Q: What does ωB97M-V/C-PCM//B3LYP-D4 give for the aqueous cleavage of the Ti-N bond of Ti(OOH)(OH)2-NHTi(OH)3 (a cluster model of titanium nitride in peroxide) by acid hydrolysis with H3O⁺ (1 M etchant, +3 explicit H2O, hydrolytic cleavage) (remark: this method missed its lab check; the metal has fewer neighbors than in many solids, so may react far more easily than its film; the metal may hold too few waters; ωB97M-V's barriers on metals are below measured ones; forms with a further bridge, which can be much lower, were left out)?
A: The largest free energy barrier at 25 °C measured from the reactants or any preceding minimum is 42.6 kJ mol⁻¹ and the log10 of the Eyring rate constant per bond (s⁻¹) at 25 °C and 1 M etchant is 5.3.

Task: estimate the PBE0-D3(BJ)/SMD//B3LYP-D4 result for Ge–O scission in GeH₃-OH by H₃PO₄(aq) (3 additional explicit water molecules, 1 M etchant, associative mechanism) (remark: this method missed its lab check).
Answer: largest free energy barrier at 25 °C measured from the reactants or any preceding minimum 50.2 kJ mol⁻¹ and log10 of the Eyring rate constant per bond (s⁻¹) at 25 °C and 1 M etchant 4.0

Q: What does LC-ωPBE-D3(BJ)/SMD//B3LYP-D4 give for the Sn-O bond-breaking step in wet etching of a tin-oxo resist by aqueous H₃PO₄ (cluster model Sn(CH₃)(OH)₂-OSn(OH)₂CH₃) (pathway with the entering group first bound to the metal, at 1 M etchant with 3 more explicit waters) (remark: this method missed its lab check; the metal has fewer neighbors than in many solids, so may react far more easily than its film; the metal may hold too few waters; ωB97M-V's barriers on metals are below measured ones; forms with a further bridge, which can be much lower, were left out)?
A: The Gibbs free energy barrier at 25 °C (largest rise from the reactants or any preceding minimum, including off-path minima) is 26.0 kJ mol⁻¹ and the log10 of the Eyring rate constant per bond (s⁻¹) at 25 °C and 1 M etchant is 8.2.

Task: estimate the PBE0-D3(BJ)/SMD//B3LYP-D4 result for H₃PO₄-mediated B–O bond scission in the B₂O₃ model cluster B(OH)₂-OB(OH)₂ in water (3 additional explicit water molecules, 1 M etchant, associative mechanism) (remark: this method missed its lab check).
Answer: largest free energy barrier at 25 °C measured from the reactants or any preceding minimum 45.9 kJ mol⁻¹ and log10 of the Eyring rate constant per bond (s⁻¹) at 25 °C and 1 M etchant 4.7